First-principles data

1. S-doped Σ5 (210)[001] symmetric tilt grain boundary in fcc Ir, substituting for Ir, 6.05 solute atoms per nm²: DFT (r2SCAN) minimum S–Ir separation 2.25 Å, Q_Bader of solute S -0.26 e, additional expansion perpendicular to the boundary plane vs. the clean boundary -0.16 Å